Computed values

Compound, Symmetry, Functional, Theoretical electronic band gap [eV], experimental value
monoclinic As3InTl6, "P21/m, #11", DFT-HSE06, 0.00, -
monoclinic Cs2F6LiNi, "C2/m, #12", r2SCAN+U, 1.22, -
triclinic C15F2Tl2, "P1, #1", DFT-HSE06, 0.00, -
C15 Fe2Np, "Fd-3m, #227", DFT-r2SCAN, 0.00, -
tetragonal CuLiS, "P4/nmm, #129", DFT-HSE06, 2.51, "CuLiS (phase not stated): optical gap 2.0 eV (assuming indirect transition, sputtered film, optical transmission and reflection)"
CsAgTeO3, P1, r2SCANh, 3.78, -
triclinic B2HLiO5Zn, "P1, #1", DFT-r2SCAN, 4.74, -
monoclinic Rb(HF)F·H2O, "P21, #4", DD-r2SCANH with spin-orbit coupling, 11.22, -